Simulation summary

According to GGA-PBEsol, a (100)-oriented surface of Cs₄TeHI (I4mm) (slab thickness = 8.5 Å) has an electron affinity χ of 1.77 eV.